{"compound": "NH-terminated TiN(111) (1 ML of NH on the sites of the next N layer)", "system": "W atom (in F5W; bonded to 5 F, and to N of the surface) of the adsorbed product of the step N-H* + WF6 → N-WF5* + HF, coverage 1.08 per nm²", "method": "r²SCAN+rVV10", "remark": "an idealized termination; the product may have lower forms", "shortest W–F bond [Å]": 1.88, "longest W–F bond [Å]": 1.92, "interatomic distance of the W-N bond (adsorbate to substrate) [Å]": 1.87, "z coordinate relative to the highest non-hydrogen atom of the slab without adsorbate [Å]": 2.1}